DFT results

Calculations on PbCNI [No. 156] with HSE06 with spin-orbit coupling yield a share of the conduction edge's spins on one axis in HSE06 of 50 %, a spin splitting at the conduction edge in HSE06 of 64 meV, a band gap with spin-orbit coupling in HSE06 of 2.62 eV, a share of the valence edge's spins on one axis in HSE06 of 50 %, a spin splitting at the valence edge in HSE06 of 63 meV and a linear coefficient of the valence edge's spin splitting in HSE06 of 0.55 eV Å.

Calculations on ZrBiYPbO6 [No. 1] with HSE06 with spin-orbit coupling yield a share of the conduction edge's spins on one axis in HSE06 of 58 %, a spin splitting at the conduction edge in HSE06 of 7 meV, a band gap with spin-orbit coupling in HSE06 of 2.92 eV, a spin splitting at the valence edge in HSE06 of 23 meV, a linear coefficient of the conduction edge's spin splitting in HSE06 of 0.27 eV Å and an overall share of the conduction edge's spins on one axis in HSE06 of 58 %.

Calculations on BiSbAsTe3SI [No. 6] with HSE06 with spin-orbit coupling yield a share of the conduction edge's spins on one axis in HSE06 of 52 %, a spin splitting at the conduction edge in HSE06 of 27 meV, a band gap with spin-orbit coupling in HSE06 of 0.44 eV, a share of the valence edge's spins on one axis in HSE06 of 59 %, a spin splitting at the valence edge in HSE06 of 35 meV and a linear coefficient of the valence edge's spin splitting in HSE06 of 1.00 eV Å.

Calculations on PbGeTeSe [No. 160] with HSE06 with spin-orbit coupling yield a share of the conduction edge's spins on one axis in HSE06 of 67 %, a spin splitting at the conduction edge in HSE06 of 110 meV, a band gap with spin-orbit coupling in HSE06 of 0.59 eV, a share of the valence edge's spins on one axis in HSE06 of 50 %, a spin splitting at the valence edge in HSE06 of 275 meV and a linear coefficient of the valence edge's spin splitting in HSE06 of 2.44 eV Å.

With HSE06 with spin-orbit coupling, we obtain for BiPbBaTlAsF5 [No. 160] a share of the conduction edge's spins on one axis in HSE06 of 50 %, a spin splitting at the conduction edge in HSE06 of 129 meV, a band gap with spin-orbit coupling in HSE06 of 0.65 eV, a share of the valence edge's spins on one axis in HSE06 of 50 %, a spin splitting at the valence edge in HSE06 of 17 meV and a linear coefficient of the valence edge's spin splitting in HSE06 of 0.40 eV Å.

Calculations on ZrBiYO5 [No. 160] with HSE06 with spin-orbit coupling yield a share of the conduction edge's spins on one axis in HSE06 of 50 %, a spin splitting at the conduction edge in HSE06 of 143 meV, a band gap with spin-orbit coupling in HSE06 of 3.69 eV, a spin splitting at the valence edge in HSE06 of 20 meV, a linear coefficient of the conduction edge's spin splitting in HSE06 of 0.86 eV Å and an overall share of the conduction edge's spins on one axis in HSE06 of 50 %.

With HSE06 with spin-orbit coupling, we obtain for Bi2LaTe4I [No. 156] a share of the conduction edge's spins on one axis in HSE06 of 50 %, a spin splitting at the conduction edge in HSE06 of 0.000 meV, a band gap with spin-orbit coupling in HSE06 of 0.26 eV, a spin splitting at the valence edge in HSE06 of 58 meV, a Rashba coefficient of the conduction edge in HSE06 of 0.24 eV Å and an overall share of the conduction edge's spins on one axis in HSE06 of 50 %.